First-principles data

When CaY3 (No. 187) is calculated with r²SCAN (remark: doubtful), the phonon-induced electrical resistivity parallel to the basal plane at 300 K is 184.3 uOhm cm, the c-axis electron-phonon resistivity at 300 K is 424.9 uOhm cm, the electron-phonon coupling strength λ is 0.409 and the mean free path l_e of conduction electrons at 300 K is 1.790 nm. We ran r²SCAN on TaW5Nb2 (No. 139) (on the lattice of TaW5Mo2) and found that its phonon-induced electrical resistivity parallel to the basal plane at 300 K is 3.598 uOhm cm, its c-axis electron-phonon resistivity at 300 K is 3.627 uOhm cm, its electron-phonon coupling strength λ is 0.199 and its mean free path l_e of conduction electrons at 300 K is 23.89 nm. When Mg3CuAg2 (P4/mmm) (on the lattice of Mg3AuAg2) is calculated with r²SCAN, the phonon-induced electrical resistivity parallel to the basal plane at 300 K is 4.698 uOhm cm, the c-axis electron-phonon resistivity at 300 K is 5.105 uOhm cm, the electron-phonon coupling strength λ is 0.283 and the mean free path l_e of conduction electrons at 300 K is 20.59 nm. When TaRhCu2 (No. 139) is calculated with r²SCAN, the phonon-induced electrical resistivity parallel to the basal plane at 300 K is 33.00 uOhm cm, the c-axis electron-phonon resistivity at 300 K is 88.41 uOhm cm, the electron-phonon coupling strength λ is 0.882 and the mean free path l_e of conduction electrons at 300 K is 4.459 nm. When WNbCu3Al3 (No. 99) is calculated with r²SCAN, the phonon-induced electrical resistivity parallel to the basal plane at 300 K is 50.70 uOhm cm, the c-axis electron-phonon resistivity at 300 K is 83.32 uOhm cm, the electron-phonon coupling strength λ is 0.649 and the mean free path l_e of conduction electrons at 300 K is 2.438 nm. We ran r²SCAN on L11 PtCu and found that its phonon-induced electrical resistivity parallel to the basal plane at 300 K is 2.874 uOhm cm, its c-axis electron-phonon resistivity at 300 K is 4.915 uOhm cm, its electron-phonon coupling strength λ is 0.159 and its mean free path l_e of conduction electrons at 300 K is 27.67 nm. When ScZr3Sn2 (No. 115) is calculated with r²SCAN, the phonon-induced electrical resistivity parallel to the basal plane at 300 K is 55.51 uOhm cm, the c-axis electron-phonon resistivity at 300 K is 151.5 uOhm cm, the electron-phonon coupling strength λ is 0.501 and the mean free path l_e of conduction electrons at 300 K is 2.666 nm. When Hf2GaC (No. 194) is calculated with r²SCAN, the phonon-induced electrical resistivity parallel to the basal plane at 300 K is 13.90 uOhm cm, the c-axis electron-phonon resistivity at 300 K is 69.85 uOhm cm, the electron-phonon coupling strength λ is 0.286 and the mean free path l_e of conduction electrons at 300 K is 9.885 nm. When Zr4Al (No. 87) is calculated with PBEsol (remark: doubtful), the phonon-induced electrical resistivity parallel to the basal plane at 300 K is 121.7 uOhm cm, the c-axis electron-phonon resistivity at 300 K is 88.96 uOhm cm, the electron-phonon coupling strength λ is 1.323 and the mean free path l_e of conduction electrons at 300 K is 1.260 nm. When MoRu3 (No. 139) is calculated with PBEsol, the phonon-induced electrical resistivity parallel to the basal plane at 300 K is 13.78 uOhm cm, the c-axis electron-phonon resistivity at 300 K is 11.66 uOhm cm, the electron-phonon coupling strength λ is 0.641 and the mean free path l_e of conduction electrons at 300 K is 5.556 nm. We ran r²SCAN on Ta2HfB6 (No. 191) (remark: doubtful) and found that its phonon-induced electrical resistivity parallel to the basal plane at 300 K is 8.849 uOhm cm, its c-axis electron-phonon resistivity at 300 K is 8.663 uOhm cm, its electron-phonon coupling strength λ is 0.561 and its mean free path l_e of conduction electrons at 300 K is 9.822 nm. When ordered YTe0.5Se0.5 (No. 99) is calculated with r²SCAN, the phonon-induced electrical resistivity parallel to the basal plane at 300 K is 55.01 uOhm cm, the c-axis electron-phonon resistivity at 300 K is 181.0 uOhm cm, the electron-phonon coupling strength λ is 0.993 and the mean free path l_e of conduction electrons at 300 K is 2.982 nm. When Hf4AlC2Se (No. 187) is calculated with r²SCAN, the phonon-induced electrical resistivity parallel to the basal plane at 300 K is 13.92 uOhm cm, the c-axis electron-phonon resistivity at 300 K is 35.23 uOhm cm, the electron-phonon coupling strength λ is 0.155 and the mean free path l_e of conduction electrons at 300 K is 19.18 nm. We ran PBEsol on silicon phosphide (SiP) (No. 107) (on the lattice of GeP) and found that its phonon-induced electrical resistivity parallel to the basal plane at 300 K is 5.611 uOhm cm, its c-axis electron-phonon resistivity at 300 K is 34.69 uOhm cm, its electron-phonon coupling strength λ is 0.415 and its mean free path l_e of conduction electrons at 300 K is 15.45 nm. We ran r²SCAN on Ta2NbMo3C3 (No. 156) and found that its phonon-induced electrical resistivity parallel to the basal plane at 300 K is 15.33 uOhm cm, its c-axis electron-phonon resistivity at 300 K is 13.66 uOhm cm, its electron-phonon coupling strength λ is 0.370 and its mean free path l_e of conduction electrons at 300 K is 8.385 nm. We ran r²SCAN on SrHfP2 (No. 166) (remark: doubtful) and found that its phonon-induced electrical resistivity parallel to the basal plane at 300 K is 60.29 uOhm cm, its c-axis electron-phonon resistivity at 300 K is 85.03 uOhm cm, its electron-phonon coupling strength λ is 0.162 and its mean free path l_e of conduction electrons at 300 K is 14.04 nm. When HfZr4WN6 (No. 156) is calculated with PBEsol (remark: doubtful), the phonon-induced electrical resistivity parallel to the basal plane at 300 K is 92.57 uOhm cm, the c-axis electron-phonon resistivity at 300 K is 76.88 uOhm cm, the electron-phonon coupling strength λ is 0.413 and the mean free path l_e of conduction electrons at 300 K is 6.185 nm. We ran r²SCAN on SrMgZn (No. 129) and found that its phonon-induced electrical resistivity parallel to the basal plane at 300 K is 11.30 uOhm cm, its c-axis electron-phonon resistivity at 300 K is 64.08 uOhm cm, its electron-phonon coupling strength λ is 0.343 and its mean free path l_e of conduction electrons at 300 K is 9.087 nm. We ran PBEsol on PtCd (No. 123) and found that its phonon-induced electrical resistivity parallel to the basal plane at 300 K is 4.358 uOhm cm, its c-axis electron-phonon resistivity at 300 K is 2.570 uOhm cm, its electron-phonon coupling strength λ is 0.155 and its mean free path l_e of conduction electrons at 300 K is 32.59 nm. When tricopper silicide (Cu3Si) (No. 139) is calculated with PBEsol, the phonon-induced electrical resistivity parallel to the basal plane at 300 K is 5.308 uOhm cm, the c-axis electron-phonon resistivity at 300 K is 7.203 uOhm cm, the electron-phonon coupling strength λ is 0.235 and the mean free path l_e of conduction electrons at 300 K is 17.00 nm. In the lab, Cu3Si (phase not stated) shows a resistivity of 53 μΩ cm (film, 293 K). When TiTaZn4 (No. 123) is calculated with r²SCAN, the phonon-induced electrical resistivity parallel to the basal plane at 300 K is 9.839 uOhm cm, the c-axis electron-phonon resistivity at 300 K is 25.38 uOhm cm, the electron-phonon coupling strength λ is 0.252 and the mean free path l_e of conduction electrons at 300 K is 12.44 nm. When LaYGeSe (R3m) is calculated with r²SCAN (remark: doubtful), the phonon-induced electrical resistivity parallel to the basal plane at 300 K is 63.56 uOhm cm, the c-axis electron-phonon resistivity at 300 K is 76.58 uOhm cm, the electron-phonon coupling strength λ is 0.125 and the mean free path l_e of conduction electrons at 300 K is 15.63 nm. We ran PBEsol on LaRh2Zn4 (No. 139) (on the lattice of LaRh2Cu4) and found that its phonon-induced electrical resistivity parallel to the basal plane at 300 K is 21.77 uOhm cm, its c-axis electron-phonon resistivity at 300 K is 42.54 uOhm cm, its electron-phonon coupling strength λ is 0.426 and its mean free path l_e of conduction electrons at 300 K is 5.754 nm. We ran r²SCAN on HfMgAl2 (No. 123) (on the lattice of HfZnAl2) and found that its phonon-induced electrical resistivity parallel to the basal plane at 300 K is 5.633 uOhm cm, its c-axis electron-phonon resistivity at 300 K is 5.349 uOhm cm, its electron-phonon coupling strength λ is 0.145 and its mean free path l_e of conduction electrons at 300 K is 28.38 nm. We ran r²SCAN on Ru2Ni (P-3m1) (+2.4% biaxial strain in the (0001) plane) and found that its phonon-induced electrical resistivity parallel to the basal plane at 300 K is 20.68 uOhm cm, its c-axis electron-phonon resistivity at 300 K is 31.74 uOhm cm, its electron-phonon coupling strength λ is 1.008 and its mean free path l_e of conduction electrons at 300 K is 2.357 nm. We ran r²SCAN on TiWInC (No. 186) and found that its phonon-induced electrical resistivity parallel to the basal plane at 300 K is 22.34 uOhm cm, its c-axis electron-phonon resistivity at 300 K is 39.89 uOhm cm, its electron-phonon coupling strength λ is 0.343 and its mean free path l_e of conduction electrons at 300 K is 6.490 nm. When PdNiSi (P4/nmm) is calculated with r²SCAN, the phonon-induced electrical resistivity parallel to the basal plane at 300 K is 9.684 uOhm cm, the c-axis electron-phonon resistivity at 300 K is 10.42 uOhm cm, the electron-phonon coupling strength λ is 0.122 and the mean free path l_e of conduction electrons at 300 K is 28.63 nm. When platinum (Pt) (No. 225) (+0.75% biaxial strain in the (111) plane) is calculated with r²SCAN, the phonon-induced electrical resistivity parallel to the basal plane at 300 K is 10.46 uOhm cm, the c-axis electron-phonon resistivity at 300 K is 9.703 uOhm cm, the electron-phonon coupling strength λ is 0.678 and the mean free path l_e of conduction electrons at 300 K is 5.089 nm. Measurements on unstrained Pt (Fm-3m) find a resistivity of 10 μΩ cm (293 K, wire), a resistivity of 10.6 μΩ cm (wire) and an electron–phonon coupling constant of 0.6 (empirical, from tunnelling, Tc and specific heat). We ran PBEsol on HfZn3Ga3 (No. 166) (on the lattice of VZn3Ga3) and found that its phonon-induced electrical resistivity parallel to the basal plane at 300 K is 13.48 uOhm cm, its c-axis electron-phonon resistivity at 300 K is 19.43 uOhm cm, its electron-phonon coupling strength λ is 0.326 and its mean free path l_e of conduction electrons at 300 K is 12.42 nm. When Hf4PdGa (No. 97) is calculated with r²SCAN, the phonon-induced electrical resistivity parallel to the basal plane at 300 K is 169.6 uOhm cm, the c-axis electron-phonon resistivity at 300 K is 37.34 uOhm cm, the electron-phonon coupling strength λ is 0.623 and the mean free path l_e of conduction electrons at 300 K is 2.663 nm. We ran PBEsol on Sr2Zn2GeSn (P-6m2) (on the lattice of Ba2Zn2GeSn) and found that its phonon-induced electrical resistivity parallel to the basal plane at 300 K is 65.23 uOhm cm, its c-axis electron-phonon resistivity at 300 K is 221.7 uOhm cm, its electron-phonon coupling strength λ is 0.308 and its mean free path l_e of conduction electrons at 300 K is 5.907 nm. We ran r²SCAN on Ru2Pt (No. 139) and found that its phonon-induced electrical resistivity parallel to the basal plane at 300 K is 6.778 uOhm cm, its c-axis electron-phonon resistivity at 300 K is 13.36 uOhm cm, its electron-phonon coupling strength λ is 0.410 and its mean free path l_e of conduction electrons at 300 K is 7.630 nm.